Calculated properties

SrHOCl (P63mc)
functional: optB88-vdW
volume: 18.5 Å³/atom

Co2NiPt2 (R3m)
functional: EAM (force field)
remark: doubtful: the cell is unstable against strain in DFT
bulk modulus: 244 GPa

trigonal HfTaSe₄ (P3̄m1)
functional: RPA@r2SCAN
formation energy: -1.15 eV/atom

orthorhombic AuTaS₃ (Cmcm), at 12 GPa
functional: r²SCAN
volume: 16.9 Å³/atom

monoclinic Hf₃Zr₂N₄ (C2/m)
functional: MS2
calculated band gap: 0.00 eV

trigonal RhCu₅ (P3̄m1)
functional: r²SCAN
volume: 12.0 Å³/atom

rhombohedral Y₅Ti₃N₈ (R3̄m), +0.8% uniaxial strain along [1-100]
functional: PBEsol
volume: 12.2 Å³/atom

VAu (P21/m)
functional: PBEsol+DMFT
largest lasting moment of a d shell in the paramagnet: 0.356 μB
largest instantaneous moment of a d shell: 1.961 μB
mass enhancement of the quasiparticles: 1.331